First-principles data

r2SCAN run on SrNi2RuGa4 (R-3m) finished: mean net atomic charge of Sr from Bader analysis = 1.33 e, mean net atomic charge of Ni from Bader analysis = -0.43 e, mean net atomic charge of Ru from Bader analysis = -0.66 e, mean net atomic charge of Ga from Bader analysis = 0.05 e